With r2SCAN+rVV10, we obtain for RhMgTe (#216) an E_f of -0.6 eV per atom.